HfZrCN in Pmma was studied in PET-MAD-S 1.6 (machine-learned potential), where its bulk modulus B_0 equals 227 GPa.